Computed values

Formula  Symmetry  Functional  n(Ag 4d) per atom summed over filled states  Normalized first moment of the occupied Ag 4d projected density of states about E_F [eV]  n(Pt 5d) per atom summed over filled states  Normalized first moment of the occupied Pt 5d projected density of states about E_F [eV]  n(Br 4p) per atom summed over filled states  Normalized first moment of the occupied Br 4p projected density of states about E_F [eV]
PtAg₂Br₅  Cmcm  r2SCAN+rVV10  9.9  -2.84  8.5  -3.52  5.3  -3.20